intermetallic Zr$_3$Rh$_2$Cu in P4/mmm was studied in r²SCAN, where its enthalpy of formation equals -0.58 eV atom⁻¹.

Within r²SCAN, the lanthanum rhodium palladium silicide La$_2$RhPd$_3$Si$_4$ in P$\bar{4}$m2 is found to have an enthalpy of formation of -0.96 eV atom⁻¹.

Y6MgCu2 in Immm was studied in r²SCAN, where its enthalpy of formation equals -0.11 eV atom⁻¹.

the bismuth mercury fluoride BiHgF$_5$ in C2/c was studied in r²SCAN, where its enthalpy of formation equals -2.11 eV atom⁻¹.

Within r²SCAN, the protactinium plutonium oxide PaPuO$_6$ in I4/m is found to have an enthalpy of formation of -2.90 eV atom⁻¹.

IrSe2F in R3m was studied in r²SCAN+rVV10, where its enthalpy of formation equals -0.70 eV atom⁻¹.

Within r²SCAN, ScRh2Bi in Fm-3m is found to have an enthalpy of formation of -0.57 eV atom⁻¹.

Within r²SCAN+rVV10, the rubidium yttrium magnesium bromide RbYMgBr$_6$ in P$\bar{3}$1c is found to have an enthalpy of formation of -1.96 eV atom⁻¹.

Within r²SCAN, intermetallic Ba$_2$Ca$_3$Ga$_2$ in C2/m is found to have an enthalpy of formation of -0.28 eV atom⁻¹.

Within r²SCAN+rVV10, the lanthanum hafnium selenide LaHf$_4$Se$_8$ in R$\bar{3}$m is found to have an enthalpy of formation of -1.64 eV atom⁻¹.

Within r²SCAN, DyNi2Ga3 in P6/mmm is found to have an enthalpy of formation of -0.61 eV atom⁻¹.

Within r²SCAN, intermetallic Ba$_2$RhIr$_3$Sn$_4$ in P$\bar{4}$m2 is found to have an enthalpy of formation of -0.53 eV atom⁻¹.

intermetallic Ta$_4$W$_3$Ru in Pmmm was studied in r²SCAN, where its enthalpy of formation equals -0.23 eV atom⁻¹.

intermetallic Pt$_3$Au$_7$ in C2/m was studied in r²SCAN, where its enthalpy of formation equals 0.04 eV atom⁻¹.

intermetallic WMnRhIr in Pmmm was studied in r²SCAN, where its enthalpy of formation equals -0.22 eV atom⁻¹.

Within r²SCAN+rVV10, BaPoS3 in Pnma is found to have an enthalpy of formation of -1.08 eV atom⁻¹.